Calculated properties

Ru(CO)₅ adsorbed on Ru(0001) with an H precoverage of 10.1 nm⁻², supercell area of 1.59 nm² by rev-vdW-DF2 (remark: a ligand is bound by another atom than usual; an adsorbed state may be short-lived; it may split as it lands; the search may have missed a lower arrangement of the layer) → net Bader charge of the adsorbate -1.38 e
β-Si₃N₄(101̄0) with surface group densities of 4.5 nm⁻² for NH₂ and 4.5 nm⁻² for NH, etch step (*N)3SiF + HF(g) → (*N)2SiF2 + *NH (HF breaking the Si-N back bond), cell area 1.32 nm² by HSE06-D3(BJ)//r2SCAN+rVV10 (remark: not checked against measurements) → binding energy of the reactant to the surface (negative if bound) -0.91 eV, reaction energy from separated reactants to product -0.30 eV, reaction energy ΔE at the best site identified (product minus isolated reactants) -0.49 eV
Si DB (three Si back bonds) with the DB atom replaced by B near the HfO₂/Si(001) interface, at a depth of 0.7 Å in Si, measured from interface 2 between its lower (001) face and HfO₂ by r2SCAN (remark: one site in one model; one charge is only metastable; the same calculation in HSE06 missed its lab check) → thermodynamic transition level ε(-1/-2) relative to the Si valence band maximum 1.11 eV
bare Rh(111) surface, ordered monolayer of the thiol C2H6S (R-SH → RS* + ½ H2, R = ethyl), 4.6 × 10¹⁴ molecules/cm², 2 per cell by BEEF-vdW on rev-vdW-DF2 geometries (remark: not checked against measurements) → SAM formation energy per molecule vs the unfunctionalized surface and gas-phase precursor (negative if exothermic) -1.56 eV, work function of the surface without the monolayer 5.36 eV
gas-phase protolysis Ni(CH2CHCH2)Cp + PH3 → Ni(CH2CHCH2)(PH2) + CpH by ωB97M-V//ωB97X-D3(BJ) → Eckart tunneling coefficient of the highest-lying transition state at 100 °C 1, Eckart tunneling coefficient of the highest-lying transition state at 200 °C 1, Eckart tunneling coefficient of the highest-lying transition state at 300 °C 1, Eckart tunneling coefficient of the highest-lying transition state at 400 °C 1
monoclinic HfO2 [P21/c], S on O's site next to Y on Hf's site, charge +1, on the O site with 3 Hf at 2.04 to 2.14 Å, atom: O with 1 S at 1.71 Å, 2 Hf at 2.12 to 2.52 Å and 1 Y at 2.23 Å, 1.7 Å from the defect by r2SCAN ΔSCF (remark: such values missed their lab check) → O 1s XPS chemical shift vs. the equivalent site in the defect-free crystal 2.07 eV, O 1s XPS chemical shift vs. the mean of all oxygen sites in the defect-free crystal 1.83 eV, O 1s BE shift due to initial-state effects, relative to the same lattice site in the pristine bulk 2.21 eV, final-state contribution to the O 1s core-level shift relative to the same site in the perfect crystal -0.14 eV
gaseous Ir(allyl)(CO)3, name: (allyl)tricarbonyliridium by G0W0@ωB97X-D3(BJ)//ωB97X-D3(BJ) (remark: not checked against measurements) → electron binding energy of occupied level 1, numbered downward from the highest with degenerate levels taken together 8.0 eV, electron binding energy of occupied level 2, numbered downward from the highest with degenerate levels taken together 9.2 eV, electron binding energy of occupied level 3, numbered downward from the highest with degenerate levels taken together 9.3 eV, electron binding energy of occupied level 4, numbered downward from the highest with degenerate levels taken together 10.2 eV, electron binding energy of occupied level 5, numbered downward from the highest with degenerate levels taken together 10.5 eV, electron binding energy of occupied level 6, numbered downward from the highest with degenerate levels taken together 11.6 eV
HCl adsorbed on Al-terminated Al3Ta(110) precovered with 9.3 C per nm², 1.4 nm² cell by r2SCAN+rVV10//rev-vdW-DF2 (remark: the same calculation in rev-vdW-DF2 missed its lab check on clean surfaces; the surface itself rearranges; an adsorbed state may be short-lived; the layer has a lower arrangement that the search missed; the search may have missed a lower arrangement of the layer; may include a further rebuilding of the surface) → adsorption energy E_ads (negative = bound) -0.45 eV, adsorption energy difference from the bare surface (positive if weaker) -0.17 eV
hydroxylated hexagonal La₂O₃(0001) (10.0 OH/nm²), B atom (in B2H6; bonded to 3 H, and to O of the surface) of reacted B2H6 (rearranged), adsorption density 0.83 nm⁻² by HSE06 ΔSCF on r2SCAN+rVV10 geometries (remark: not checked against measurements; one of several forms of this termination; the surface is metastable, as it has a lower form; other products may be lower; a little less sure, as it converged slowly) → B 1s core-electron binding energy shift (ΔCEBE) relative to B bound to 4 H and B in an isolated B₂H₆ molecule -3.03 eV
α-quartz SiO₂ [P3₂21, no. 154], (S_O–Hf_Si) defect complex, charge -1, spin 1/2, about C1 symmetry, nucleus: O with 2 Si at 1.59 to 1.64 Å, 3.82 Å from the atom with the most spin by HSE06 (remark: this charge is never the stable one) → a_iso(¹⁷O) -18.7 MHz, electron–nuclear dipolar coupling constant T for ¹⁷O (A∥ = A_iso + 2T) -4.27 MHz, electric quadrupole interaction constant eQV_zz/h of O-17 -5.03 MHz, EFG asymmetry (Vxx − Vyy)/Vzz 0.32, net spin within the atom's Voronoi cell 0.037 electrons, s contribution to the site's PAW-sphere spin magnetisation 0.002 electrons
fragmentation of surface-bound Mo(NH₃)P(PF₃) into surface-bound Mo(NH₃)P and PF₃ on the (001) face of beta-Mo₂N terminated by molybdenum and nitrogen by harmonic transition-state theory on RPBE//rev-vdW-DF2 (remark: only an estimate, as no saddle converged; further bonds break past the saddle) → log10(kf/s⁻¹) at 200 °C 10.6, log10(kf/s⁻¹) at 300 °C 10.9, log10(kf/s⁻¹) at 400 °C 11.2, log10 kb (s⁻¹ per site, unit coverages) at 300 °C 10.8
perovskite SrZrO3 with 6 Hf for Zr in 8 formula units, one quasi-random cell, stress-free, space group P21/m, pseudocubic axes a ≤ b ≤ c, single domain at 0 K and fixed strain by LDA (remark: not checked against measurements) → large-signal permittivity along a over ±1 MV/cm 30.7, induced polarization along the a axis at E = 1 MV/cm 2.63 μC cm⁻², Wst (1 MV/cm, E ∥ a) 1.32 J/cm³
sapphire (Al₂O₃), (Zr_Al–F_O) defect complex, charge +1, spin 1/2, about C1 symmetry, nucleus: Al with 6 O at 1.83 to 1.98 Å, 3.56 Å from the atom with the most spin by r2SCAN on HSE06 geometries (remark: the isotropic part lacks core polarization) → ²⁷Al Fermi contact coupling A_iso 14.4 MHz, ²⁷Al anisotropic hyperfine constant b (A∥ = a + 2b) 0.97 MHz
Ta6 cluster on Pt(111), minimum-energy configuration found, non-reacted with the surface by r2SCAN+rVV10 (remark: this method missed its lab check; a larger cell may hold a lower, longer shape; rests on an intact structure that is metastable against reacting with the surface; the program warned about an electronic state) → −E_form per atom of the adsorbed cluster, relative to isolated adatoms (positive = stable) -0.48 eV, detachment energy of one atom to an isolated adatom -0.46 eV, energy per atom relative to the bulk metal 0.47 eV, per-atom atomization energy of the supported cluster, to free atoms and the bare surface 7.84 eV, dissociation energy into adsorbed 4-atom and 2-atom clusters 0.13 eV, dissociation energy into adsorbed 3-atom and 3-atom clusters 0.37 eV
fluorinated wurtzite-phase ZnO(101̄0) carrying 11.9 F/nm², surface O atom (bonded to 2 Zn, and to Cl of the adsorbate; 1.6 Å below the adsorbate-free surface's top heavy atom) beside reacted ClF3 (split into ClF2 (on O and Zn) and F (on Zn)), adsorption density 0.75 nm⁻² by r2SCAN on r2SCAN+rVV10 geometries (remark: the surface is metastable, as it has a lower form; other products may be lower; less sure, as electrons probably drifted into a level that the hole pulls down) → O Bader charge (core-hole state, incl. hole charge) -0.57 e
a-InGaO (In:Ga = 2:1), O atom (of a hydroxyl; neighbours In at 2.11 Å (which has 6 O), In at 2.14 Å (6 O), In at 2.35 Å (6 O); H at 0.975 Å; 0.97 Å from the defect) at interstitial H (charge -1; as a hydroxyl; nearest metals In at 2.4 Å, In at 2.5 Å, In at 2.5 Å, In at 2.6 Å and Ga at 3.0 Å) by r2SCAN ΔSCF (remark: a learned potential made the glass; metals trap two of the electrons, and in HSE06 such forms are almost never as stable as charge +1; includes a lasting rearrangement of the glass; without the cell's charged background, about 0.2 eV higher per unit of positive charge) → O 1s core-level binding energy shift relative to the O average in the defect-free film 1.35 eV